Task: estimate the r2SCAN result for monoclinic Ag4Ca3Sr2 (No. 14).
Answer: mean Bader basin volume (Sr) 23.5 Å³, mean Bader basin volume (Ca) 16.8 Å³ and mean Bader basin volume (Ag) 43.1 Å³

Task: estimate the r2SCAN result for trigonal ZnIrMgSi (No. 164).
Answer: reflectance (450 nm) 42 %, reflectance (550 nm) 43 %, reflectance (633 nm) 43 % and reflectance (650 nm) 44 %